Calculated properties

| Compound | Space group | Method | Maximum spin magnetic moment on a single atom [μB] |
|---|---|---|---|
| CoLi3As2O8 | P21/c | PBE+U | 1.960 |